DFT results

r²SCAN+rVV10 gives the antipolar Pbca phase of HfO$_{2}$ with Gd and Ta substituted on 6.25% and 6.25% of the cation sites, respectively (stress-free, one quasi-random Hf28Gd2Ta2O64 cell) an effective coordination number (ECN) of Gd of 6.8, an average bond length of Gd of 2.288 angstrom, an effective coordination number (ECN) of Hf of 6.8, an average bond length of Hf of 2.134 angstrom, an effective coordination number (ECN) of Ta of 6.8 and an average bond length of Ta of 2.052 angstrom.
r²SCAN+rVV10 predicts that Gd/F co-substituted tetragonal ZrO$_{2}$ of space group P42/nmc, with Gd on 6.25% of cation sites and F on 3.12% of anion sites (stress-free, one quasi-random Zr30Gd2O62F2 cell) has an effective coordination number (ECN) of Gd of 7.7, an average bond length of Gd of 2.336 angstrom, an effective coordination number (ECN) of Zr of 6.6, an average bond length of Zr of 2.153 angstrom, an effective coordination number (ECN) of O of 3.3 and an average bond length of O of 2.160 angstrom.
r²SCAN+rVV10 predicts that Gd-substituted Pbca ZrO$_{2}$ (antipolar orthorhombic), Gd/(all cations) = 6.25%, compensating O vacancy site fraction = 1.56% (clamped to the polar phase's (001) plane at 0% biaxial strain, in its own lowest orientation, one quasi-random Zr30Gd2O63 cell) has an effective coordination number (ECN) of Gd of 6.4, an average bond length of Gd of 2.292 angstrom, an effective coordination number (ECN) of Zr of 6.7, an average bond length of Zr of 2.146 angstrom, an effective coordination number (ECN) of O of 3.4 and an average bond length of O of 2.149 angstrom.
r²SCAN+rVV10 gives tetragonal (P42/nmc) HfO2 with Gd on 6.25% of the cation sites and compensating vacancies on 1.56% of the O sites (clamped to the polar phase's (001) plane at +2% biaxial strain, in its own lowest orientation, one quasi-random Hf30Gd2O63 cell) (remark: the tetragonal cell is distorted, and is tetragonal only on average) an effective coordination number (ECN) of Gd of 7.5, an average bond length of Gd of 2.360 angstrom, an effective coordination number (ECN) of Hf of 6.2, an average bond length of Hf of 2.117 angstrom, an effective coordination number (ECN) of O of 3.2 and an average bond length of O of 2.126 angstrom.
r²SCAN+rVV10 predicts that Pca21-phase ZrO$_{2}$ doped with 6.25% Gd and 3.12% Ce (cation-site basis) and containing 1.56% compensating O vacancies (O-site basis) (stress-free, one quasi-random Zr29Gd2CeO63 cell) has an effective coordination number (ECN) of Gd of 6.9, an average bond length of Gd of 2.316 angstrom, an effective coordination number (ECN) of Zr of 6.6, an average bond length of Zr of 2.144 angstrom, an effective coordination number (ECN) of Ce of 6.5 and an average bond length of Ce of 2.272 angstrom.
r²SCAN+rVV10 predicts that rutile TiO$_{2}$ with 1 Ti replaced by Gd and 1 by Ta in a supercell of 8 formula units (lowest arrangement found, stress-free, space group P1) (remark: not checked against measurements) has an ECN of Gd of 5.9, a largest deviation of Gd from its ideal lattice site of 0.19 angstrom, an average Ta bond length of 1.982 angstrom, a length of the shortest bond to any tantalum atom of 1.931 angstrom, an ECN of Ta of 5.8 and a largest deviation of Ta from its ideal lattice site of 0.10 angstrom.
r²SCAN+rVV10 gives (Gd, Ti)-codoped HfO$_{2}$ in the antipolar Pbca structure (6.25% and 3.12% cation substitution, respectively, with compensating vacancies at 1.56% of O sites) (stress-free, one quasi-random Hf29Gd2TiO63 cell) an effective coordination number (ECN) of Gd of 6.8, an average bond length of Gd of 2.295 angstrom, an effective coordination number (ECN) of Hf of 6.7, an average bond length of Hf of 2.129 angstrom, an effective coordination number (ECN) of Ti of 5.6 and an average bond length of Ti of 1.965 angstrom.
r²SCAN+rVV10 gives (Gd, Nb) co-doped monoclinic HfO$_{2}$ (P21/c) with 6.25% Gd and 6.25% Nb on the cation sites (stress-free, one quasi-random Hf28Gd2Nb2O64 cell) an effective coordination number (ECN) of Gd of 6.8, an average bond length of Gd of 2.274 angstrom, an effective coordination number (ECN) of Hf of 6.7, an average bond length of Hf of 2.127 angstrom, an effective coordination number (ECN) of Nb of 6.4 and an average bond length of Nb of 2.043 angstrom.
r²SCAN+rVV10 gives m-HfO$_{2}$ (space group P21/c) with substitutional Gd at 3.12% and Sc at 3.12% of cation sites plus charge-compensating vacancies at 1.56% of O sites (stress-free, one quasi-random Hf30GdScO63 cell) an effective coordination number (ECN) of Gd of 6.7, an average bond length of Gd of 2.275 angstrom, an effective coordination number (ECN) of Hf of 6.7, an average bond length of Hf of 2.125 angstrom, an effective coordination number (ECN) of Sc of 5.9 and an average bond length of Sc of 2.110 angstrom.
r²SCAN+rVV10 predicts that t-phase Hf$_{0.5}$Zr$_{0.5}$O$_{2}$ (P42/nmc) with 6.25% Gd (cation-site basis) and 1.56% compensating O vacancies (O-site basis) (clamped to the polar phase's (111) plane at +3% biaxial strain, in its own lowest orientation, one quasi-random Hf15Zr15Gd2O63 cell) (remark: the tetragonal cell is distorted, and is tetragonal only on average) has an effective coordination number (ECN) of Gd of 7.7, an average bond length of Gd of 2.365 angstrom, an effective coordination number (ECN) of Hf of 6.3, an average bond length of Hf of 2.126 angstrom, an effective coordination number (ECN) of Zr of 6.5 and an average bond length of Zr of 2.157 angstrom.